Compound, Space group, observed, Method, Formation energy per atom [eV atom⁻¹]
NaAl(CO3)(OH)2, Imma, "formation enthalpy -1964 kJ/mol (dawsonite, 298.15 K)", r2SCAN, -1.97
Cs4YF7, C2/m, -, r2SCAN, -3.39
Rb3PaNp2Te6, C2/m, -, r2SCAN+rVV10, -1.33
VAsO2Br, No. 11, -, r2SCAN+U, -1.39
La5PdIn2, Pbam, -, r2SCAN, -0.55
Li6Mg3Tl, P21/m, -, r2SCAN, -0.12
Al2AsSe4, No. 126, -, r2SCAN+rVV10, -0.70
Y2Ni3ZnSi4, P-4m2, -, r2SCAN, -0.79
Mg5GeBr12, No. 12, -, r2SCAN+rVV10, -1.51
BaAg2InGa, No. 44, -, r2SCAN, -0.36
FeCrO3, R-3, -, r2SCAN+U, -2.03
dravite tourmaline NaMg3Al6Si6O18(BO3)3(OH)4, -, -, r2SCAN, -2.86